Computed values

RuCu3Al6 [#156], neutral Cu vacancy (site 3 of 3), 40-site supercell by hybrid DFT (HSE06) -> average DOS within approximately ±0.4 eV of the Fermi level 0.192 states/eV per atom
Ta5MoMn2Ga4C4 [Cm], close pair by DFT (r2SCAN) -> average DOS within approximately ±0.4 eV of the Fermi level 0.361 states/eV per atom, spin polarisation near the Fermi level -17.30 %, net spin magnetic moment per cell 11.56 μ_B, maximum spin magnetic moment on a single atom 3.029 μ_B
HfNb2Fe9 [#166], vanadium at the Nb position, 1-in-6 replacement by DFT (PBEsol) (remark: doubtful) -> average DOS within approximately ±0.4 eV of the Fermi level 1.222 states/eV per atom, spin polarisation near the Fermi level -10.48 %, net spin magnetic moment per cell 28.16 μ_B, maximum spin magnetic moment on a single atom 1.554 μ_B
Zr10Si7 [P-31m], As substituting for Si (6-fold site), 1 in 21 by DFT (r2SCAN) -> average DOS within approximately ±0.4 eV of the Fermi level 0.541 states/eV per atom
Cu2C3S3 [#2], Ru at the Cu position (site 2 of 3), 25% Ru-doped by DFT (PBEsol) -> average DOS within approximately ±0.4 eV of the Fermi level 0.294 states/eV per atom
Mg3RhAl3Si2 [#157] by DFT (LDA) -> average DOS within approximately ±0.4 eV of the Fermi level 0.330 states/eV per atom
SrGa2Al6 [P4/mmm], Ge substituting for Al (site 2 of 3), 1 in 24 by HISS+SOC -> average DOS within approximately ±0.4 eV of the Fermi level 0.351 states/eV per atom
rutile-type RuO2 by WC -> average DOS within approximately ±0.4 eV of the Fermi level 0.686 states/eV per atom
TiNbMo2N4 [#187], neutral Nb vacancy, 32-site supercell by hybrid DFT (HSE06) -> average DOS within approximately ±0.4 eV of the Fermi level 0.406 states/eV per atom
HfWC [#157] by HISS -> average DOS within approximately ±0.4 eV of the Fermi level 0.307 states/eV per atom
In3Ga3N5As [Cm] by hybrid DFT (HSE06) -> average DOS within approximately ±0.4 eV of the Fermi level 0.055 states/eV per atom
UNi4Zn [#216] by r2SCAN-L (remark: doubtful: the average over energy may be far from the value at the Fermi level itself, and can even change the other way) -> average DOS within approximately ±0.4 eV of the Fermi level 1.438 states/eV per atom